DFT results

Crystal  Symmetry  Case  Theory  Remark  Formation energy [eV]
CoNi2Cu3Al6  #65  neutral Al on the Cu site (Al_Cu) (next to 8 Al, 3 Cu and 3 Ni), supercell size: 24 atoms, reference: pure elements  r2SCAN+rVV10  -  1.15
Hf2CrN3  #71  neutral B at an interstitial site (B_i), supercell size: 30 atoms, reference: pure elements  SevenNet-l3i5 (machine-learned potential)  -  2.08
B6N3P2As  #156  neutral N vacancy defect (Vac_N) (site 3 of 3), supercell size: 48 atoms, reference: pure elements  HSE06  doubtful: it includes the strain energy of another functional's geometry  4.28
RuPtO4  #14  neutral B at an interstitial site (B_i), supercell size: 24 atoms, reference: pure elements  AM05  doubtful: it includes the strain energy of another functional's geometry  -0.76
4H-GeC  -  neutral Ge vacancy defect (Vac_Ge) (site 1 of 2), in the carbon-rich limit, using a cell of 32 atoms  AM05  doubtful: it includes the strain energy of another functional's geometry  7.31
In7GaAs6Sb2  Pm  neutral In vacancy (site 2 of 7), 32-atom cell, from the pure elements  MACE-MPA-0+D3(BJ) (machine-learned potential)  -  1.24
ZrSi3O8  #65  neutral O vacancy defect (Vac_O) (next to 3 Si), supercell size: 24 atoms, reference: pure elements  HSE06  doubtful: it includes the strain energy of another functional's geometry  6.34
Ca4Pt3  #166  neutral Pt interstitial (Pt_i), in the platinum-rich limit, using a cell of 28 atoms  SevenNet-l3i5 (machine-learned potential)  -  -1.26
Sc2Pt2Ga3Al  #8  neutral Sc vacancy defect (Vac_Sc) (next to 3 Al, 7 Ga and 3 Pt), supercell size: 32 atoms, reference: pure elements  r2SCAN+SOC  doubtful: it includes the strain energy of another functional's geometry  3.39
Ca7Sn2GeN2  #65  neutral Ca vacancy defect (Vac_Ca) (site 3 of 4), supercell size: 24 atoms, reference: pure elements  MS1  doubtful: it includes the strain energy of another functional's geometry  3.18
SrLaCoH6  #216  neutral La interstitial (La_i), supercell size: 36 atoms, reference: pure elements  HSE06  doubtful: it includes the strain energy of another functional's geometry  5.16
Sr5Ga5Bi  P-6m2  neutral Sr vacancy (5-fold site), 33-atom cell, from the pure elements  r²SCAN  -  1.47
MnCu2TeO6  #146  neutral Mn on the Cu site (Mn_Cu) (6-fold site), supercell size: 40 atoms, reference: pure elements  N12  doubtful: it includes the strain energy of another functional's geometry  -5.82
GaAlNP  #156  neutral P on the N site (P_N), supercell size: 36 atoms, reference: pure elements  GGA-PBEsol  -  0.10
Ga5AlAsSb5  Pm  neutral F interstitial, 24-atom cell, from the pure elements  r²SCAN  -  -2.31
Ge8SSe6Te  #1  neutral Ge vacancy defect (Vac_Ge) (site 4 of 8), supercell size: 32 atoms, reference: pure elements  r²SCAN  doubtful: it relaxed to a cell whose proportions differ from the given one's by over 8%  0.27
In3AlP3As  Cm  neutral In-on-Al antisite (next to 3 As and 1 P), 32-atom cell, from the pure elements  GGA-PBEsol  doubtful: it relaxed to a cell whose proportions differ from the given one's by over 8%  0.68
BaMgZn2Al2  #164  neutral Zn interstitial (Zn_i), supercell size: 24 atoms, reference: pure elements  r2SCAN+D3(BJ)+SOC  -  0.78
Si2GeSn  Pmm2  neutral Sn-on-Si antisite (site 2 of 4), 32-atom cell, from the pure elements  PET-MAD-S 1.6 (machine-learned potential)  -  0.17
GeSi5  #21  neutral Si vacancy defect (Vac_Si) (site 2 of 7), in the silicon-rich limit, using a cell of 48 atoms  r²SCAN  doubtful  3.78
Sr3RhIn3Sn2  #157  neutral Sn vacancy defect (Vac_Sn), supercell size: 27 atoms, reference: pure elements  r2SCAN+SOC  doubtful: it includes the strain energy of another functional's geometry  0.98
MgZnO2  #21  neutral Zn vacancy defect (Vac_Zn) (site 1 of 2), supercell size: 24 atoms, reference: pure elements  LDA  doubtful: it includes the strain energy of another functional's geometry  6.35
In8P5Sb3  #6  neutral P on the Sb site (P_Sb) (site 2 of 3), supercell size: 32 atoms, reference: pure elements  LDA  doubtful: it includes the strain energy of another functional's geometry  -0.18
Mo4Al3  #139  neutral Al vacancy defect (Vac_Al) (next to 4 Al and 10 Mo), in the aluminum-rich limit, using a cell of 35 atoms  GGA-PBEsol  -  3.51